First-principles data

| formula | space group | functional | remark | theoretical band gap [eV] |
|---|---|---|---|---|
| Na2SiO2(OH)2·5H2O | P21 | HSE | - | 6.64 |
| Na3AlO3 | P21/c | HSE | - | 4.47 |
| CsCuTe | C2/m | HSE | - | 1.64 |
| BaMnAm2S5 | I4/mcm | HSE | - | 0.88 |
| Ni6GeTe2 | I4mm | HSE | - | 0.00 |
| PtInF7 | P21/c | HSE | - | 3.81 |
| Ba3MgTc2O9 | P-3m1 | HSE | - | 1.36 |
| CaCoZnGa2 | P4/mmm | r²SCAN | - | 0.00 |
| Ag4SO4 | I-42m | HSE | - | 0.00 |
| CsSb2F7 | C2/c | r²SCAN | - | 4.91 |
| Ce6N5 | C2/m | HSE | - | 0.00 |
| Fe3NiSb12 | R-3 | r²SCAN | - | 0.00 |
| Cd2MnTe3 | P3m1 | HSE | - | 2.01 |
| GaTeF | Pm | r²SCAN+rVV10 | - | 2.42 |
| NbMnRuSn | F-43m | HSE | - | 0.00 |
| Li4HfRuO6 | C2 | HSE | - | 1.76 |
| K2NbCl6 | P4/mnc | HSE | - | 1.40 |
| PuZrH4 | P4/mmm | HSE | - | 0.00 |
| Y2Ru3Pt | R-3m | r²SCAN | - | 0.00 |
| BaTiF5 | C2/c | r²SCAN+U | - | 2.32 |
| RbCdPdF6 | Imma | HSE | - | 3.10 |
| CuFeCrTe4 | P4122 | HSE | - | 0.00 |
| Ba3Cu2Zn2As4 | P-3m1 | HSE | - | 0.42 |
| Ba4NdMn3O12 | R-3m | HSE | 4f levels left out | 0.00 |